Hg₂AgTlCl₈ (P-1) | r²SCAN+rVV10 | Hg quadrupolar coupling constant CQ (absolute value): 390 MHz | highest pure quadrupole resonance frequency of mercury: 196 MHz
InIrZr₂ (P4/mmm) | DFT (r2SCAN) | Ir quadrupolar coupling constant CQ (absolute value): 285 MHz | highest pure quadrupole resonance frequency of iridium: 142 MHz
PdIrCa (Imma) | DFT (r2SCAN) | Ir quadrupolar coupling constant CQ (absolute value): 295 MHz | highest pure quadrupole resonance frequency of iridium: 151 MHz
CeIBr (P6₃/mmc) | r²SCAN+rVV10 | Br quadrupolar coupling constant CQ (absolute value): 7.02 MHz | highest pure quadrupole resonance frequency of bromine: 3.51 MHz
Al₂GaIr₂NiTi₃ (Amm2) | DFT (r2SCAN) | Ir quadrupolar coupling constant CQ (absolute value): 522 MHz | highest pure quadrupole resonance frequency of iridium: 264 MHz
HgCsI₃ (C2/m) | r²SCAN+rVV10 | Hg quadrupolar coupling constant CQ (absolute value): 151 MHz | highest pure quadrupole resonance frequency of mercury: 84.4 MHz
Ir₂Rh₃Ca₂B₄ (Fmmm) | DFT (r2SCAN) | Ir quadrupolar coupling constant CQ (absolute value): 341 MHz | highest pure quadrupole resonance frequency of iridium: 171 MHz
AuIrS2 (R-3m) | DFT (r2SCAN) | Ir quadrupolar coupling constant CQ (absolute value): 287 MHz | highest pure quadrupole resonance frequency of iridium: 144 MHz
LaAuC₂O₆ (C2/c) | DFT (r2SCAN) | Au quadrupolar coupling constant CQ (absolute value): 449 MHz | highest pure quadrupole resonance frequency of gold: 225 MHz | carbon electric field gradient (Vzz): 3.09 ×10²¹ V/m²
Al₃Ir₂NiHf₂Sc (Amm2) | DFT (r2SCAN) | Hf quadrupolar coupling constant CQ (absolute value): 1443 MHz | highest pure quadrupole resonance frequency of hafnium: 308 MHz
Sr3Pd2Au2Ge4 (Immm) | DFT (r2SCAN) | Au quadrupolar coupling constant CQ (absolute value): 29.9 MHz | highest pure quadrupole resonance frequency of gold: 16.9 MHz
RbHgPaCl6 (P-31c) | r²SCAN+rVV10 | Hg quadrupolar coupling constant CQ (absolute value): 22.1 MHz | highest pure quadrupole resonance frequency of mercury: 11.0 MHz
TaAuRb₂S₄ (Fddd) | r²SCAN+rVV10 | Au quadrupolar coupling constant CQ (absolute value): 204 MHz | highest pure quadrupole resonance frequency of gold: 103 MHz
AuLaGe₃ (Cmcm) | DFT (r2SCAN) | Au quadrupolar coupling constant CQ (absolute value): 93.7 MHz | highest pure quadrupole resonance frequency of gold: 46.8 MHz
KHgPd2F8 (P-1) | DFT (r2SCAN) | Hg quadrupolar coupling constant CQ (absolute value): 162 MHz | highest pure quadrupole resonance frequency of mercury: 85.5 MHz
GaInBa₃ (C2/m) | DFT (r2SCAN) | Ga quadrupolar coupling constant CQ (absolute value): 4.23 MHz | highest pure quadrupole resonance frequency of gallium: 2.30 MHz
PuHgKSe₃ (Cmcm) | r²SCAN+rVV10 | Hg quadrupolar coupling constant CQ (absolute value): 179 MHz | highest pure quadrupole resonance frequency of mercury: 91.6 MHz
Au₂LaGe₂ (I4/mmm) | DFT (r2SCAN) | Au quadrupolar coupling constant CQ (absolute value): 129 MHz | highest pure quadrupole resonance frequency of gold: 64.7 MHz
In₃Au₂AgY₃ (P-62m) | DFT (r2SCAN) | Au quadrupolar coupling constant CQ (absolute value): 208 MHz | highest pure quadrupole resonance frequency of gold: 104 MHz
Cs2Au2SnS4 (Fddd) | r²SCAN+rVV10 | Au quadrupolar coupling constant CQ (absolute value): 711 MHz | highest pure quadrupole resonance frequency of gold: 363 MHz
Sr2CoIr (R3m) | r²SCAN+rVV10 | Ir quadrupolar coupling constant CQ (absolute value): 53.1 MHz | highest pure quadrupole resonance frequency of iridium: 26.5 MHz
IrZrSi₂ (Cmcm) | DFT (r2SCAN) | Ir quadrupolar coupling constant CQ (absolute value): 331 MHz | highest pure quadrupole resonance frequency of iridium: 180 MHz
AuPd₂Si₄ (R-3m) | DFT (r2SCAN) | Au quadrupolar coupling constant CQ (absolute value): 197 MHz | highest pure quadrupole resonance frequency of gold: 98.4 MHz
Hg₂CeRbI₈ (P-1) | r²SCAN+U | Hg quadrupolar coupling constant CQ (absolute value): 289 MHz | highest pure quadrupole resonance frequency of mercury: 162 MHz